First-principles data

YScPd2Ga2 (space group P-3m1, #164) was studied in MGGAC, where its DOS within ~0.2 eV of E_F equals 0.541 states/eV per atom. Within rVV10, BiSb3SeTe5 (space group Pm, #6) is found to have an arithmetic mean of the Voigt and Reuss shear moduli of 19.73 GPa, an aggregate Young's modulus Y (VRH) of 49.56 GPa and a Hill-averaged Poisson ratio of 0.256. Within SCAN, As2Se3 (space group Pnma, #62) is found to have a theoretical energy band gap of 0.9 eV. Experimentally, As2Se3 (amorphous) has an optical gap of 1.7 eV (optical absorption edge). Within PET-OMat-S+D3(BJ) (machine-learned potential), BaIn2P2 (space group R-3m) is found to have a c44 of 32.47 GPa, a Hill-averaged Poisson ratio of 0.249, a speed of sound (longitudinal, polycrystalline) of 4.266 km s⁻¹, a transverse elastic wave velocity in the polycrystal of 2.467 km s⁻¹ and a Debye temperature derived from elastic moduli of 269.5 K. ZrIn2Ga (space group I4/mmm, #139) (at p = 1.5 GPa) was studied in HSE, where its softest optical mode frequency at q = 0 (negative if unstable) equals 91.61 cm-1. Within GGA-PBEsol, Rb3Bi3Te2SSe3 (space group Cm, #8) (remark: doubtful) is found to have a static dielectric constant of 32. Within PET-MAD-S 1.6+D3(BJ) (machine-learned potential), LaCl2Br (space group R-3m, #166) is found to have a ΔE_f of -2.6 eV/atom. Within r²SCAN, SrCuSn2Si (space group I4mm) (on the lattice of SrPtSn2Si) is found to have a softest optical mode frequency at q = 0 (negative if unstable) of 82.19 cm-1. TiNbMo3Al (space group Amm2, #38) was studied in PET-MAD-S 1.6 (machine-learned potential), where its softest optical mode frequency at q = 0 (negative if unstable) equals 96.44 cm-1. Pt3Zn (space group Cmmm, #65) was studied in rev-vdW-DF2, where its ΔE_f equals -0.3 eV/atom. ZrMn2O6 (space group P-31m, #162) was studied in AM05+U+SOC (remark: not the ground state), where its theoretical energy band gap equals 1.6 eV. Within PET-OMAD-S (machine-learned potential), GeSbAs2 (space group Cm, #8) is found to have a ΔE_f of 0.0 eV/atom. KNaTeBr6 (space group P312, #149) (uniaxial [11-20] strain of -0.5%) was studied in r²SCAN, where its average volume per atom equals 37 Å3/atom. GaAlTeS (space group P3m1, #156) (under biaxial strain of -0.8% in the (0001) plane) was studied in LDA, where its average volume per atom equals 25 Å3/atom. Within HLE16, sphalerite ZnTe (applied [001]–[110] shear of +1.5%) is found to have a ⟨ε_∞⟩ of 6.375 and a mean long-wavelength refractive index of 2.525. When unstrained ZnTe (zincblende, F-43m) is measured, the electronic permittivity is 7.3 and the refractive index is 2.8 (at 1030 nm). Within AM05, WNbMoAl (space group P4mm, #99) is found to have an average volume per atom of 16 Å3/atom.